r²SCAN molecular dynamics run on bare Mo(110) surface, one impact of a neutral 25 eV Ar atom, 0° off normal, aimed 0.1 Å from the uppermost Mo, initial line of flight 0.10 Å from top Mo and 1.47 Å from Mo at depth 2.1 Å, T_sub = 0 K, at the time step with the largest force on the projectile (remark: one trajectory, not a mean) finished: force felt by the impacting particle = 67.5 eV/Å, projectile distance to the closest molybdenum atom = 1.52 angstrom, depth of the projectile relative to the highest host atom (positive below, negative above) = -1.42 angstrom, kinetic energy E_kin of the bombarding particle = 2.02 eV
ωB97M(2) with measured sublimation enthalpies and rev-vdW-DF2's formation energy of the solid run on reaction Co(acac)3(g) + 2 SiH3CH3(g) → CoSi2(s) + 11/5 CH2CCCCH2(g) + 6 CO(g) + 121/10 H2(g), acac: acetylacetonate (remark: the same calculation in ωB97M-V missed its lab check) finished: heat of reaction at 298 K (ΔH) = 16.03 eV